| Compound | Space group | System | Method | Remark | Result |
|---|---|---|---|---|---|
| Al7P2As5 | R3m, no. 160 | Sn substitutional on As (site 4 of 5), 1/15 substitution | r2SCAN+rVV10 | doubtful: the moment doesn't fit the electron count, so bands are partly filled on this k-mesh | M_tot per cell 0.556 μ_B; maximum site-projected spin moment 0.069 μ_B |
| rhombohedral double perovskite Ba2BiTaO6 | - | Si substitutional on Bi, 1/4 substitution | PBE | doubtful | M_tot per cell 1 μ_B; maximum site-projected spin moment 0.267 μ_B |
| ordered W0.75Mo0.25S0.75Se1.25 | P3m1, no. 156 | Sb substitutional on Se (site 4 of 5), 1/15 substitution | PBE+D3(BJ) | doubtful | M_tot per cell 0.145 μ_B; maximum site-projected spin moment 0.021 μ_B |
| Sr2CuO4 | I4/mmm | Ni substituting for Cu, 1 in 5 | LDA | - | M_tot per cell 0.700 μ_B; maximum site-projected spin moment 0.176 μ_B |
| GeSi5 | P-3m1, no. 164 | In substitutional on Ge, 1/8 substitution | PBEsol | doubtful: the moment doesn't fit the electron count, so bands are partly filled on this k-mesh | M_tot per cell 0.556 μ_B; maximum site-projected spin moment 0.042 μ_B |
| ordered Ta0.5Nb0.5Mn2 | F-43m, no. 216 | neutral antisite Mn on the Nb sublattice, 24-site supercell | PBEsol | doubtful | M_tot per cell 2.335 μ_B |
| ordered In0.75Ga0.25P0.75Sb0.25 | Pm, no. 6 | neutral missing P atom (next to 4 In), 32-site supercell | PBE+D3(BJ) | doubtful | M_tot per cell 0.000 μ_B; maximum site-projected spin moment 0.000 μ_B |
| Cs2FI | P4/mbm, no. 127 | Te substitutional on I, 1/8 substitution | r2SCAN | - | M_tot per cell 0.998 μ_B; maximum site-projected spin moment 0.433 μ_B |
| Al2B3N5 | Cm, no. 8 | neutral missing N atom (site 5 of 5), 30-site supercell | PBEsol | - | M_tot per cell 1 μ_B; maximum site-projected spin moment 0.122 μ_B |
| ordered PbZr0.5Ti0.5O3 | P4mm, no. 99 | Bi substitutional on Pb, 1/6 substitution | PBEsol | doubtful | M_tot per cell 0.239 μ_B; maximum site-projected spin moment 0.052 μ_B |
| cubic zinc telluride | - | neutral H interstitial, 32-site supercell | LDA | doubtful | M_tot per cell 0.342 μ_B; maximum site-projected spin moment 0.056 μ_B |
| ordered Ge0.5Si0.5O2 | Pmmm, no. 47 | B substitutional on Ge (site 2 of 2), 1/6 substitution | PBEsol+D3(BJ) | doubtful | M_tot per cell 0.000 μ_B; maximum site-projected spin moment 0.000 μ_B |
| In2Ga4As5Sb | P3m1, no. 156 | Si substitutional on As (site 3 of 5), x_Si = 6.67% | r2SCAN | doubtful: the moment doesn't fit the electron count, so bands are partly filled on this k-mesh | M_tot per cell 0.556 μ_B; maximum site-projected spin moment 0.059 μ_B |
| ordered Sn0.25Ge0.5Si0.25O2 | C2, no. 5 | Sb substitutional on Ge, 1/4 substitution | PBE | - | M_tot per cell 1 μ_B; maximum site-projected spin moment 0.448 μ_B |
| BaTiO3 | Pmm2 | Nb substituting for Ti, under -1% of biaxial strain in the (100) plane, 25% Nb | r2SCAN | doubtful | M_tot per cell 0.250 μ_B; maximum site-projected spin moment 0.049 μ_B |
| barium monoferrite (BaFe2S4) | I4/m | neutral Fe vacancy, 28-atom cell | r2SCAN | - | M_tot per cell 2 μ_B; maximum site-projected spin moment 3.169 μ_B |
| In2Al2N3As | Pm, no. 6 | Ge substitutional on As, 1/4 substitution | PBE | doubtful | M_tot per cell 0.185 μ_B; maximum site-projected spin moment 0.103 μ_B |
| ordered ScIn0.5Al0.5O3 | R3, no. 146 | neutral missing In atom, 40-site supercell | PBEsol | - | M_tot per cell 3 μ_B; maximum site-projected spin moment 0.317 μ_B |
| Ga2AlP2As | P3m1, no. 156 | neutral missing P atom (next to 1 Al and 3 Ga), 24-site supercell | PBEsol | doubtful: the moment doesn't fit the electron count, so bands are partly filled on this k-mesh | M_tot per cell 0.554 μ_B; maximum site-projected spin moment 0.048 μ_B |
| ordered GaP0.4As0.2Sb0.4 | Cm, no. 8 | neutral antisite Ga on the Sb sublattice (site 2 of 2), 30-site supercell | PBE+D3 | - | M_tot per cell 0.000 μ_B; maximum site-projected spin moment 0.000 μ_B |
| GeSiN2O | Cm, no. 8 | Bi substitutional on Ge, x_Bi = 16.7% | PBE | - | M_tot per cell 0.999 μ_B; maximum site-projected spin moment 0.258 μ_B |
| α-Sr3P2O8 | - | neutral missing P atom, 52-site supercell | PBEsol+D3 | - | M_tot per cell 1 μ_B; maximum site-projected spin moment 0.257 μ_B |
| willemite-II trisilicon tetranitride | - | Al substitutional on Si, x_Al = 8.33% | WC | - | M_tot per cell 1 μ_B; maximum site-projected spin moment 0.101 μ_B |
| manganese monosulfide | R-3m, no. 166 | Ag substitutional on Mn, 1/14 substitution | WC | - | M_tot per cell 4 μ_B; maximum site-projected spin moment 4.084 μ_B |